Calculated properties

At the rev-vdW-DF2 level, PbSiAsSb in R3m (remark: doubtful: the gap is so narrow that the bands may be crossed or inverted) shows a theoretical Eg (direct) of 0.732 eV.

According to SevenNet-l3i5 (machine-learned potential), CuIr in P4/mmm has a G_Hill of 30.56 GPa, a VRH Young's modulus of 87.58 GPa, a single-crystal elastic constant C11 of 326.2 GPa, a single-crystal elastic constant C12 of 154.5 GPa, a single-crystal elastic constant C13 of 194.6 GPa and a single-crystal elastic constant C33 of 233.9 GPa.

At the PBE+U level, Sr₂NbVO₇ in Cmc2₁ shows an E_form of -3.06 eV atom⁻¹.

At the WC level, a two-dimensional crystal of BiSbS₃ (strained +1.6% along both in-plane axes) shows a theoretical energy band gap of 0.63 eV.